formula & symmetry & system & functional & remark & result \\
\hline
AlN & - & Be-Zn pair (BeAl–ZnAl), charge +1, spin 3/2, about Cs symmetry, nucleus: N with 1 Be at 1.77 Å, 2 Al at 1.92 Å and 1 Zn at 2.17 Å, 3.11 Å from the atom with the most spin & PBEsol on HSE06 geometries & a lower, rearranged state exists; a state with opposed spins is lower; the ground state is unsure; not a gapped ground state in this method & a$_{iso}$(¹⁴N) 4.15 MHz; ¹⁴N anisotropic hyperfine constant b (A∥ = a + 2b) 6.54 MHz; ¹⁴N nuclear quadrupole coupling constant 4.05 MHz; Voronoi spin population of the atom 0.492 electrons \\
GaN & - & As-Li pair (AsN–LiGa), charge +1, spin 1/2, about C1 symmetry, nucleus: N with 3 Ga at 1.89 to 1.91 Å and 1 Li at 1.93 Å, 2.84 Å from the atom with the most spin & DD-PBE0 on HSE06 geometries & a lower, rearranged state exists & a$_{iso}$(¹⁴N) 15.3 MHz; ¹⁴N anisotropic hyperfine constant b (A∥ = a + 2b) 4.96 MHz; ¹⁴N nuclear quadrupole coupling constant -1.41 MHz; Voronoi spin population of the atom 0.098 electrons \\
BN & F-43m & Si on B's site next to Si on B's site, charge +1, spin 1/2, about C2v symmetry, nucleus: N with 3 B at 1.57 Å and 1 Si at 1.73 Å, 1.73 Å from the atom with the most spin, mean of 2 alike & HSE06 & - & a$_{iso}$(¹⁴N) 12.1 MHz; ¹⁴N anisotropic hyperfine constant b (A∥ = a + 2b) 0.38 MHz; ¹⁴N nuclear quadrupole coupling constant -0.74 MHz; quadrupolar asymmetry parameter η$_Q$ 0.07; Voronoi spin population of the atom 0.007 electrons; spin-up minus spin-down s occupation in the atom's PAW sphere 0.004 electrons \\